DFT results

Task: estimate the r2SCAN result for SnGeSi (space group P-3m1) (+3% biaxial strain in the (0001) plane).
Answer: mean density of states in a window of roughly ±0.2 eV centred on E_F 0.042 states/eV per atom, energy relative to the unstrained structure 19.68 meV per atom and mean in-plane stress (negative in compression) 3.983 GPa

Q: What does PET-OMat-S (machine-learned potential) give for La2NbVO8 (space group I-4m2, no. 119)?
A: The isotropic aggregate V_S is 2.710 km/s and the Θ_D (elastic) is 358.2 K.

Q: What does PET-MAD-S 1.6 (machine-learned potential) give for Sc4HfRu (space group P4/mmm, no. 123) (remark: without LO-TO splitting)?
A: The highest phonon wavenumber at q = 0 (without LO–TO splitting) is 276 cm⁻¹.

Task: estimate the r2SCAN result for CdAlB4 (space group P6/mmm, no. 191) (remark: doubtful).
Answer: lattice constant c 7.248 angstrom and Cd-site bond length averaged over the 12 nearest neighbours 2.737 angstrom

Task: estimate the r2SCAN result for SrAgZnSi2 (space group I-4m2).
Answer: formation energy from the elements -0.3 eV per atom

Task: estimate the vdW-DF-cx result for SrBaNI (space group P-3m1, no. 164) (remark: without LO-TO splitting).
Answer: highest phonon wavenumber at q = 0 (without LO–TO splitting) 411 cm⁻¹

Task: estimate the PBEsol result for TiCrRu5Ir (space group Amm2) (at 12 GPa).
Answer: average volume per atom 13 Å³ per atom

Task: estimate the r2SCAN+rVV10 result for Zr2AgAl (space group Cmmm, no. 65).
Answer: mean density of states in a window of roughly ±0.4 eV centred on E_F 0.724 states/eV per atom

Task: estimate the PBEsol result for Al2AsSb (space group P3m1, no. 156).
Answer: computed band gap 0.3 eV

Q: What does PET-MAD-S 1.6 (machine-learned potential) give for pyrite-type GeN2 (space group Pa-3, no. 205)?
A: The average volume per atom is 9 Å³ per atom.

Q: What does r2SCAN give for CoAg2SnSe4 (space group I-4, no. 82) (remark: not the ground state)?
A: The highest spin magnetic moment among all atomic sites is 2.372 μB.

Task: estimate the PET-MAD-S 1.6 (machine-learned potential) result for Cd3Be3Se5Te (space group P3m1, no. 156).
Answer: c44 18.71 GPa, ν (Hill average) 0.315, longitudinal acoustic velocity (polycrystalline average) 4.031 km/s, isotropic aggregate V_S 2.097 km/s and Θ_D (elastic) 243.1 K

Task: estimate the r2SCAN+D4 result for Al2B3N5 (space group I-4m2).
Answer: minimum optical phonon frequency ω_min at the Γ point (imaginary modes negative) 223.8 cm⁻¹, average high-frequency dielectric constant 4.521, orientationally averaged refractive index in the long-wavelength limit 2.126 and signed birefringence (n_ε − n_ω) -0.014

Q: What does r2SCAN give for Sr2MgAg (space group P4mm)?
A: The formation energy from the elements is -0.1 eV per atom.

Q: What does rev-vdW-DF2 give for YbNi4Cd (space group F-43m) (-3% biaxial strain in the (111) plane)?
A: The average volume per atom is 13 Å³ per atom.

Task: estimate the PET-OMAD-S (machine-learned potential) result for CsNaTe (space group P-6m2, no. 187).
Answer: c44 5.23 GPa, ν (Hill average) 0.287, longitudinal acoustic velocity (polycrystalline average) 2.454 km/s, isotropic aggregate V_S 1.340 km/s and Θ_D (elastic) 128.6 K

Q: What does PBEsol give for TiNiCuSi2 (space group I-4m2, no. 119)?
A: The c33 is 298.0 GPa, the c44 is 78.21 GPa, the ħω_p (directional average) is 4.060 eV, the free-carrier plasma energy in the ab plane is 4.099 eV, the Drude plasma energy ħω_p along the c axis is 3.980 eV and the direction-averaged ρλ is 13.69 10⁻¹⁶ Ω m².

Task: estimate the N12 result for RbCaH2F (space group P4/mmm, no. 123) (+1.6% [100] uniaxial strain).
Answer: minimum optical phonon frequency ω_min at the Γ point (imaginary modes negative) 59.95 cm⁻¹, average high-frequency dielectric constant 2.741 and orientationally averaged refractive index in the long-wavelength limit 1.656

Task: estimate the r2SCAN result for PdLiIn2 (space group Fm-3m, no. 225).
Answer: minimum optical phonon frequency ω_min at the Γ point (imaginary modes negative) 118.8 cm⁻¹

Task: estimate the r2SCAN result for PtCu2 (space group Fm-3m) (on the lattice of PtAl2) (remark: without LO-TO splitting).
Answer: highest phonon wavenumber at q = 0 (without LO–TO splitting) 160 cm⁻¹

Q: What does r2SCAN give for ScZrRuCo (space group P4mm, no. 99)?
A: The average volume per atom is 16 Å³ per atom.

Q: What does revTPSS give for Sn2GeSi (space group P-4m2, no. 115) (-1.5% equibiaxial strain in (001))?
A: The average volume per atom is 28 Å³ per atom.

Task: estimate the WC result for CuTiSn (space group P6_3mc, no. 186) (remark: doubtful: it includes the strain energy of another functional's geometry).
Answer: formation energy from the elements -0.3 eV per atom

Task: estimate the PET-OMat-S (machine-learned potential) result for Y2CoRu3P4 (space group C222, no. 21).
Answer: average volume per atom 15 Å³ per atom

Task: estimate the PET-OMat-S (machine-learned potential) result for Sc2LaAl9 (space group R-3m, no. 166) (remark: without LO-TO splitting).
Answer: highest phonon wavenumber at q = 0 (without LO–TO splitting) 422 cm⁻¹

Task: estimate the PBEsol result for Al5P2As3 (space group I-4m2).
Answer: static dielectric constant κ 11

Q: What does rev-vdW-DF2 give for Al3BSb4 (space group R3m, no. 160) (remark: doubtful: it includes the strain energy of another functional's geometry)?
A: The formation energy from the elements is 0.1 eV per atom.

Task: estimate the r2SCAN+D3(BJ) result for Sn2S3Se (space group P-1, no. 2).
Answer: computed smallest direct gap 1.246 eV

Task: estimate the MACE-MPA-0 (machine-learned potential) result for Sn4Ge7Si (space group P3m1, no. 156).
Answer: c44 23.83 GPa, ν (Hill average) 0.311, empirical Vickers hardness estimate 3.953 GPa, longitudinal acoustic velocity (polycrystalline average) 4.279 km/s, isotropic aggregate V_S 2.241 km/s and Θ_D (elastic) 249.2 K

Q: What does AM05 give for Ba2Sr3Pd (space group Immm, no. 71) ((001) in-plane biaxial strain of -2.4%, no out-of-plane cell relaxation)?
A: The mean density of states in a window of roughly ±0.2 eV centred on E_F is 0.944 states/eV per atom.

Q: What does PBEsol give for CaY3 (space group P4/mmm)?
A: The average volume per atom is 33 Å³ per atom.

Task: estimate the PBEsol result for AgCuSc2S4 (space group I-42m, no. 121).
Answer: electron effective mass m* 1.34 m₀